DFT results

Within rVV10, cubic RuPtAgAl (F$\bar{4}$3m) is found to have a DOS within ~0.2 eV of E$_F$ of 0.957 states/eV per atom and an average electron speed at the Fermi level of 3.306 10⁵ m/s.

D022 InPd$_3$ was studied in GGA-PBE, where its DOS within ~0.2 eV of E$_F$ equals 0.421 states/eV per atom and its average electron speed at the Fermi level equals 6.311 10⁵ m/s.

Within optB88-vdW, hexagonal BaAu$_2$ (P6/mmm) (-0.5% biaxial strain in the (10-10) plane) is found to have a DOS within ~0.2 eV of E$_F$ of 0.320 states/eV per atom, an average electron speed at the Fermi level of 6.296 10⁵ m/s, a strain energy of 0.288 meV per atom and a ⟨σ$_∥$⟩ (tension positive) of -0.271 GPa.

Within GGA-PBEsol, Ti2CGe MAX phase (P63/mmc) (-1.5% uniaxial strain along [0001]) is found to have a DOS within ~0.2 eV of E$_F$ of 0.391 states/eV per atom, a strain energy of 2.448 meV per atom and a uniaxial normal stress (compression negative) of -3.976 GPa.

orthorhombic Sr$_3$Al$_2$Si$_2$ (Immm) (on the lattice of Ba3Al2Si2) was studied in r²SCAN, where its DOS within ~0.2 eV of E$_F$ equals 0.264 states/eV per atom.

AlB2-type ScB2 (P6/mmm) was studied in WC, where its DOS within ~0.2 eV of E$_F$ equals 0.307 states/eV per atom and its average electron speed at the Fermi level equals 6.032 10⁵ m/s.

tetragonal LaNi$_2$Ge$_2$ (I4/mmm) was studied in GGA-PBEsol, where its DOS within ~0.2 eV of E$_F$ equals 0.783 states/eV per atom.

Within DFT-LDA, cubic TiC is found to have a DOS within ~0.2 eV of E$_F$ of 0.149 states/eV per atom, a ħω_p (directional average) of 3.544 eV and an orientation-averaged ρλ product of 24.07 10⁻¹⁶ Ω m².